r2SCAN meta-GGA run on VBeCsS3 in P63/mmc, No. 194 finished: largest local moment = 1.69 Bohr magnetons, magnetization = 0.00 T, FM stabilisation energy against the most favourable competing order = -33 meV per magnetic atom
r2SCAN meta-GGA run on PdLi3Te2 in Immm, No. 71 finished: B0 = 36 GPa
PET-MAD, harmonic, on a structure that the potential relaxed and DFT didn't run on Nb2TiSrN5 in Immm, No. 71 finished: frequency of the softest zone-centre optic mode with a machine-learning interatomic potential (negative when imaginary) = 11 cm^-1, highest Γ-point phonon frequency without LO-TO splitting (machine-learning potential) = 686 cm^-1, minimum phonon frequency over cell-doubling q-points with a machine-learned interatomic potential (negative values denote imaginary frequencies) = -83 cm^-1, frequency of the most unstable phonon mode with a machine-learned interatomic potential (negative, or 0 if all modes are stable) = -83 cm^-1, MLIP maximum phonon frequency = 723 cm^-1
HSE06 fit to orders run on Fe4GeO8 in R3m, No. 160, transition: Néel finished: θCW (HSE06, fit to magnetic configurations) = -1091 K